Computed values

1. Al1 N1 Y3 [No. 221]: r2SCAN real relative permittivity (n² − k²) at 633 nm 3.2, imaginary part of the dielectric function at 633 nm 27
2. C1 Co1 La1 [No. 14]: r2SCAN real relative permittivity (n² − k²) at 633 nm 8.7, imaginary part of the dielectric function at 633 nm 24
3. Mg3 Rh2 Sr2 [No. 12]: r2SCAN real relative permittivity (n² − k²) at 633 nm -6.2, imaginary part of the dielectric function at 633 nm 12
4. Ba1 Tl4 [No. 12]: r2SCAN real relative permittivity (n² − k²) at 633 nm -9.5, imaginary part of the dielectric function at 633 nm 24
5. Cu6 In1 Sc12 [No. 204]: r2SCAN real relative permittivity (n² − k²) at 633 nm -6.3, imaginary part of the dielectric function at 633 nm 17
6. Ca2Pt4Ge3 [Cmce]: r2SCAN real relative permittivity (n² − k²) at 633 nm -6.4, imaginary part of the dielectric function at 633 nm 15
7. B1 Pt4 [No. 68]: r2SCAN real relative permittivity (n² − k²) at 633 nm -7.5, imaginary part of the dielectric function at 633 nm 17
8. Hf1 In1 Pd14 [No. 123]: r2SCAN real relative permittivity (n² − k²) at 633 nm -8.1, imaginary part of the dielectric function at 633 nm 20